| Formula | Space group | Case | Functional | Remark | Result | experiment |
|---|---|---|---|---|---|---|
| TiNb5W2Al4 | I4mm | +1.2% shear strain between [110] and [001] | r2SCAN | - | density of states within about 0.4 eV of the Fermi energy 0.679 states/eV per atom; strain energy per atom 0.509 meV/atom; shear stress 0.838 GPa | - |
| MgZn2S3 | P3m1 | at 1 GPa | r2SCAN | - | directionally averaged lattice thermal conductivity κ_L at room temperature 18.03 W m-1 K-1; lattice thermal conductivity κ_⊥ (normal to c) at room temperature 19.63 W m-1 K-1; κ_L,c(300 K) 14.84 W m-1 K-1; lattice thermal conductivity (κ_xx + κ_yy + κ_zz)/3 at room temperature with one isotope per element 18.83 W m-1 K-1 | - |
| SrAlSi | I4_1md | fixed SrGaSi cell | rSCAN | - | density of states within about 0.2 eV of the Fermi energy 0.396 states/eV per atom | - |
| Sc2MoGa3 | R-3m | - | HSE06 | - | bulk modulus K 118 GPa | - |
| LiZnPtSn | F-43m | - | LDA | - | density of states within about 0.2 eV of the Fermi energy 0.257 states/eV per atom; mean Fermi velocity ⟨v_F⟩ 9.964 10⁵ m/s; G_H 29.14 GPa; Young's modulus (Voigt–Reuss–Hill average) 80.80 GPa; C11 130.0 GPa; C12 112.6 GPa | - |
| A15 V3Al | - | - | HSE06 | - | magnetic moment 0.53 μB per atom | - |
| LiSrTlCl6 | P312 | - | mTASK | doubtful | conduction-band effective mass 1.15 m_0 | - |
| HP-Bi2O3 | - | biaxial ε_∥ = -0.8%, (0001) plane | GW (G0W0@r²SCAN) | - | calculated direct band gap 2.439 eV | unstrained Bi2O3 (β, tetragonal, P-421c): band gap 2.58 eV |
| wurtzite AlN | P63mc | -1.2% biaxial strain in the (10-10) plane | r2SCAN | - | strain energy per atom 4.288 meV/atom; mean in-plane stress (negative in compression) -5.298 GPa | - |
| Pt2Zn2Si | P-3m1 | fixed Pt2Zn2Ge cell | HSE06 | - | calculated electronic band gap 0.00 eV | - |
| TiWCu2Ge4 | P4mm | - | TPSS | - | density of states within about 0.2 eV of the Fermi energy 0.319 states/eV per atom | - |
| ordered CdS0.8Te0.2 | P3m1 | fixed Hg5S4Te cell | GW (G0W0@r²SCAN) | - | calculated direct band gap 0.577 eV | CdS0.8Te0.2 (alloy, wurtzite, P63mc): optical gap 2.0 eV (film, direct allowed transition, optical transmission) |
| zincblende BeSe | - | - | M11 | - | calculated direct band gap 9.758 eV | smallest direct gap 5.5 eV (zincblende, direct gap at zone centre) |
| NaLiCdI4 | P2/m | - | r²SCAN+D3(BJ)-ATM | - | static dielectric constant κ 9.3 | - |
| Y4ScInN6 | Pm | - | PET-MAD-S 1.6 (machine-learned potential) | - | G_H 102.5 GPa; Young's modulus (Voigt–Reuss–Hill average) 252.8 GPa; largest normal-mode wavenumber at the simulation cell's Brillouin-zone center 600.0 cm-1; enthalpy of mixing ΔH_mix from the P2/m end members Sc5InN6 and Y5InN6 31.38 meV/atom; ν_H 0.233; longitudinal sound speed in the polycrystalline material 7.018 km s⁻¹ | - |
| YGaAl3N5 | Imm2 | - | PET-OMat-S (machine-learned potential) | - | formation energy per atom -1.16 eV atom⁻¹ | - |